Calculated properties

r2SCAN+rVV10 gives tetragonal SrTiO3(001) (TiO2 termination), clean at the outset, carrying 7.4 adsorbed HF per nm² (lateral cell area of 1.21 nm²) (remark: a rebuilt layer, which a real surface needn't reach; from a provisional projection) an average ICOHP per intact O–Ti backbond prior to modification, for raised surface O coordinated to 2 added H of -4.26 eV and a mean ICOHP of unbroken O–Ti backbonds after surface modification (lifted surface O bound to 2 added H) of -2.76 eV.